At the DFT-r2SCAN level, Hf3Nb2Ge3 (space group P63/mcm) shows a crystallographic density D$_x$ of 10.76 g cm⁻³, a formation energy with respect to competing phases of -1 meV per atom, a cohesive energy of 6.18 eV/atom and a D(E$_F$) of 0.54 per eV per atom. At the r²SCAN+rVV10 level, Sr4SeS3 (space group C2/m) shows an E$_f$ of -2.46 eV/atom. At the DFT-r2SCAN level, monoclinic O$_5$Ti$_2$V (space group C2/c) shows a largest site-resolved magnetic moment of 1.84 Bohr magnetons, a spontaneous magnetization of 0.00 T and a FM stabilisation energy against the most favourable competing order of -3 meV per magnetic atom. According to DFT-HSE06, rhombohedral ordered GeTe$_{0.75}$Se$_{0.25}$ (space group R3m) has a theoretical lowest direct bandgap of 0.48 eV and a theoretical E$_g$^SOC of 0.42 eV. According to the study of adsorption in HSE06 (starting from r²SCAN+rVV10's structures), a (0001) slab of hexagonal RbTe$_2$Y (space group P6$_3$/mmc) (slab: large) has an energy of adsorption of CO from the Heyd–Scuseria–Ernzerhof (HSE06) functional of -0.19 eV. According to band alignment (HSE06, as a correction to r²SCAN+rVV10), a (100) slab of orthorhombic AsPdS (space group Pbcn) has a HSE06 driving force for photocatalytic H₂ evolution at pH 7 of -0.60 eV, a band-edge overpotential for oxygen evolution χ(O₂) at pH 7 (HSE06) of 0.86 eV and a HSE06 limiting driving force for water splitting at pH 7 on the most stable surface of -0.60 eV. At the the study of adsorption in HSE06 (starting from r²SCAN's structures) level, a (001) slab of orthorhombic Ba$_2$GaInO$_5$ (space group Imma) shows a HSE06 adsorption energy of F of 0.057 eV. At the a fit to the RPA's screening (on r²SCAN's bands) level, orthorhombic Br$_2$O$_2$Pb$_3$ (space group Pnma) shows an inverse screening length μ of 1.18 Å⁻¹.